Calculated properties

crystal	space group	case	theory	remark	surface formation energy [J m⁻²]
In2AuSc3 (110) surface	P4/mmm, tetragonal	film thickness 9.4 Å	DFT (PBEsol)	-	1.2
Al4Ni (110) surface	I4/mmm, tetragonal	film thickness 5.9 Å	DFT-LDA	-	1.5
Na4CdAs2	R-3m	(11-20) surface, 7.7 Å film	hybrid DFT (HSE06)	-	0.4
Al4V5 (110) surface	I4/mmm, tetragonal	film thickness 6.1 Å	hybrid DFT (HSE06)	doubtful: it includes the strain energy of another functional's geometry	1.9